Simulation summary

Q: What does DFT (r2SCAN) give for ordered BaPbTa₀.₅Nb₁.₅O₆ in No. 107?
A: The volume is 13.6 Å³/atom.

Q: What does DFT (PBEsol) give for CsBiSTe in No. 160?
A: The bulk modulus is 33 GPa.

Task: estimate the AM05 result for Ge_Fe⁰ (site 2 of 2) in Fe₆GaGe in No. 187 (24-atom cell).
Answer: density of states within about 0.4 eV of the Fermi level 0.840 states/eV per atom, spin polarisation near the Fermi level -31.12 %, net spin moment of the cell 35.85 μB and largest spin moment on one atom 2.188 μB

Task: estimate the HISS result for the CuAl₅ (1 0 1) surface in No. 123 (13.6 Å film) (remark: doubtful: it includes the strain energy of another functional's geometry).
Answer: surface energy 1.18 J/m2

Q: What does SevenNet-l3i5 (machine-learned potential) give for Sc₂SnN in No. 166?
A: The bulk modulus is 107 GPa.

Task: estimate the hybrid DFT (HSE06) result for the NaAlPo₂ (1 0 1) surface in No. 140 (10.7 Å film).
Answer: theoretical smallest direct gap 1.981 eV

Q: What does DFT (PBEsol) give for In_Hg in Ag₂HgSnSSe₃ in No. 8 (1 in 4)?
A: The substitution energy is -0.42 eV.

Task: estimate the rVV10 result for a neutral Mn interstitial in Ti2MnTe6 in P-3m1 (36-atom cell).
Answer: density of states within about 0.4 eV of the Fermi level 0.674 states/eV per atom, spin polarisation near the Fermi level -8.46 %, net spin moment of the cell 14.89 μB and largest spin moment on one atom 3.656 μB